First-principles data

Buckingham (force field) run on anatase TiO₂ (I4₁/amd), at 4.5 GPa finished: enthalpy with the Fd-3m phase taken as zero = -786.7 meV per atom
PET-MAD-S 1.6 (machine-learned potential) run on stishovite (SiO2) (P42/mnm), at 1.5 GPa finished: enthalpy with the Fd-3m phase taken as zero = 31.64 meV per atom